Formula; Space group; Case; Functional; E_vac − EF [eV]
Y₃CBi (101) surface; P4/mbm, #127; 7.9 Å film; PBEsol; 2.92
FePd₂Au (110) surface; P4/mmm, #123; 3.9 Å film; r2SCAN; 4.88
Ir2Rh3; P21/m; (010) surface, 5.7 Å film; HSE06; 5.11
Ir; -; (0001)-oriented film, about 13 Å thick; WC; 5.55